Formula	System	Theory	Remark	Result
CCOH(ads) → CCO(ads) + H(ads) on the Ir(100) surface	-	harmonic transition-state theory on r²SCAN+rVV10//rev-vdW-DF2	the same calculation in rev-vdW-DF2 missed its lab check on barriers	log10(k1/s⁻¹), forward step, T = 200 °C 2.9; log10(k1/s⁻¹), forward step, T = 300 °C 4.7; log10(k1/s⁻¹), forward step, T = 400 °C 6.0; log10 kb (s⁻¹ per site, unit coverages) at 300 °C -1.4
the reaction HCOOH* → CHOH* + O* on Rh(211) precovered with 2.8 CH2CHCH2 per nm²	1.07 nm² cell	harmonic transition-state theory on r²SCAN+rVV10//rev-vdW-DF2	the same calculation in rev-vdW-DF2 missed its lab check on clean surfaces' barriers; the barrier may be too high, as the path starts above the reactants' lowest state; the layer rearranges into a higher form than its reference, and a lower one may exist; the slab's lower magnetic state isn't used	log10(k1/s⁻¹), forward step, T = 200 °C 1.2; log10(k1/s⁻¹), forward step, T = 300 °C 3.1; log10(k1/s⁻¹), forward step, T = 400 °C 4.4; log₁₀ of the reaction probability per gas-surface collision at 300 °C, without blocking by the layer -6.6
reaction Ni(tmeda)Cl2* → NiCl2* + tmeda* on Ni/Si-terminated NiSi(111) precovered with 2.6 H per nm²	1.54 nm² cell, tmeda: tetramethylethylenediamine	harmonic transition-state theory on r²SCAN+rVV10//rev-vdW-DF2	the same calculation in rev-vdW-DF2 missed its lab check on clean surfaces' barriers; an adsorbed state may be short-lived; the path may rise further; only an estimate, as no saddle converged; may be too fast, as any rise to the separated fragments isn't counted; may be bound too weakly, as this method favours another spin	log10(k1/s⁻¹), forward step, T = 200 °C 8.7; log10(k1/s⁻¹), forward step, T = 300 °C 9.3; log10(k1/s⁻¹), forward step, T = 400 °C 9.8
HCOOH(ads) → COOH(ads) + H(ads) on Mo(110) at a N(CH3)2 precoverage of 2.7 nm⁻²	1.12 nm² cell	harmonic transition-state theory on optB88-vdW//rev-vdW-DF2	the same calculation in rev-vdW-DF2 missed its lab check on clean surfaces' barriers	log10(k1/s⁻¹), forward step, T = 200 °C 10.3; log10(k1/s⁻¹), forward step, T = 300 °C 10.9; log10(k1/s⁻¹), forward step, T = 400 °C 11.3; log10 kb (s⁻¹ per site, unit coverages) at 300 °C 3.9
forward step from cyclo[CCCH2CHCHCHCHCH2]* to cyclo[CCCH2CHCHCHCHCH]* + H* on the Al/Cu-terminated (101) surface of θ-CuAl2	-	harmonic transition-state theory on RPBE//rev-vdW-DF2	-	log10(k1/s⁻¹), forward step, T = 200 °C 3.9; log10(k1/s⁻¹), forward step, T = 300 °C 5.7; log10(k1/s⁻¹), forward step, T = 400 °C 6.9; log10 kb (s⁻¹ per site, unit coverages) at 300 °C 0.9
CHCHCCC(ads) → CHCHC(ads) + C2(ads) on η2-phase CuAl(001), Al/Cu-terminated, Miller indices referred to axes b < c < a	-	harmonic transition-state theory on optB88-vdW//rev-vdW-DF2	the same calculation in rev-vdW-DF2 missed its lab check on barriers; the surface itself rearranges	log10(k1/s⁻¹), forward step, T = 200 °C -2.2; log10(k1/s⁻¹), forward step, T = 300 °C 0.5; log10(k1/s⁻¹), forward step, T = 400 °C 2.3; log10 kb (s⁻¹ per site, unit coverages) at 300 °C 7.9
Al(Me-amd)(CH3)* → Al(CH3)* + Me-amd* on Al/Ru-terminated RuAl(110)	Me-amd: N,N'-dimethylacetamidinate	harmonic transition-state theory on r²SCAN+rVV10//rev-vdW-DF2	the same calculation in rev-vdW-DF2 missed its lab check on barriers; the slab's lower magnetic state isn't used	log10(k1/s⁻¹), forward step, T = 200 °C 8.2; log10(k1/s⁻¹), forward step, T = 300 °C 8.6; log10(k1/s⁻¹), forward step, T = 400 °C 8.9; log10 kb (s⁻¹ per site, unit coverages) at 300 °C 8.3
NH3* + O* -> NH2* + OH* on Pt (111)	-	harmonic transition-state theory on RPBE//rev-vdW-DF2	the saddle is mainly another motion than the bond's breaking	log10 of the forward rate coefficient in s⁻¹ per surface site at 200 °C, for unit coverages of the reactants -5.0; log10 of the forward rate coefficient in s⁻¹ per surface site at 300 °C, for unit coverages of the reactants -1.8; log10 of the forward rate coefficient in s⁻¹ per surface site at 400 °C, for unit coverages of the reactants 0.5; log10 kb (s⁻¹ per site, unit coverages) at 300 °C 4.7
dissociation of adsorbed Ru(cyclo[CH2CHCHCHCHCH])(CO)3 into Ru(CO)3* and cyclo[CH2CHCHCHCHCH]* on Ru(10-11)	-	harmonic transition-state theory on optB88-vdW//rev-vdW-DF2	the same calculation in rev-vdW-DF2 missed its lab check on barriers; an adsorbate's ring lies on the surface, and has nearly left its metal; the barrier may be too low, as DFT didn't follow the whole path; the barrier may be far too high, as the path may not begin at the reactant's lowest pose	log10(k1/s⁻¹), forward step, T = 200 °C 8.8; log10(k1/s⁻¹), forward step, T = 300 °C 9.6; log10(k1/s⁻¹), forward step, T = 400 °C 10.2
reaction Ni(iPr-amd)* → Ni(CH3CH(CH3)NC(CH3)NC(CH3)CH3)* + H* on Al-terminated NiAl(100)	iPr-amd: N,N'-diisopropylacetamidinate	harmonic transition-state theory on r²SCAN+rVV10//rev-vdW-DF2	the same calculation in rev-vdW-DF2 missed its lab check on barriers; the barrier may be too low, as DFT didn't follow the whole path	log10(k1/s⁻¹), forward step, T = 200 °C 7.9; log10(k1/s⁻¹), forward step, T = 300 °C 8.8; log10(k1/s⁻¹), forward step, T = 400 °C 9.4; log10 kb (s⁻¹ per site, unit coverages) at 300 °C 5.6
reaction Zr(CH3NCH2)(N(CH3)2)* → Zr(N(CH3)2)* + CH3NCH2* on Al-terminated D023-ZrAl3(110)	-	harmonic transition-state theory on r²SCAN+rVV10//rev-vdW-DF2	the same calculation in rev-vdW-DF2 missed its lab check on barriers	log10(k1/s⁻¹), forward step, T = 200 °C -3.0; log10(k1/s⁻¹), forward step, T = 300 °C 0.0; log10(k1/s⁻¹), forward step, T = 400 °C 2.1; log10 kb (s⁻¹ per site, unit coverages) at 300 °C 8.5
reaction Co(Me-amd)2* → Co(CH3NC(CH2)NCH3)(Me-amd)* + H* on Si-terminated CoSi2(111) precovered with 8.1 Cl per nm²	1.49 nm² cell, Me-amd: N,N'-dimethylacetamidinate	harmonic transition-state theory on rev-vdW-DF2	this method missed its lab check on clean surfaces' barriers; the surface itself rearranges; includes a transfer of charge that depends on the cell, and is probably overstated; may be too fast, as any rise to the separated fragments isn't counted	log10(k1/s⁻¹), forward step, T = 200 °C -14.0; log10(k1/s⁻¹), forward step, T = 300 °C -9.6; log10(k1/s⁻¹), forward step, T = 400 °C -6.5
reaction ScCl3* + SiCl3* → ScCl2* + SiCl4* on Sc/Si-terminated ScSi(010) (axes c < a < b)	-	harmonic transition-state theory on optB88-vdW//rev-vdW-DF2	the same calculation in rev-vdW-DF2 missed its lab check on barriers; only an estimate, as no saddle converged; a reactant or product has no intact minimum; further bonds break past the saddle	log10 of the forward rate coefficient in s⁻¹ per surface site at 200 °C, for unit coverages of the reactants -29.0; log10 of the forward rate coefficient in s⁻¹ per surface site at 300 °C, for unit coverages of the reactants -21.4; log10 of the forward rate coefficient in s⁻¹ per surface site at 400 °C, for unit coverages of the reactants -16.0
the reaction Si2H6* → 2 SiH3* on Si-terminated C54-TiSi2(111) precovered with 5.9 I per nm²	1.36 nm² cell	harmonic transition-state theory on RPBE//rev-vdW-DF2	the layer has a lower arrangement that the search missed; the saddle has no imaginary mode on a rigid slab; the surface itself rearranges; the layer rearranges into a higher form than its reference, and a lower one may exist; the reactant is unbound in this method, so this means little	log10(k1/s⁻¹), forward step, T = 200 °C -11.4; log10(k1/s⁻¹), forward step, T = 300 °C -7.8; log10(k1/s⁻¹), forward step, T = 400 °C -5.2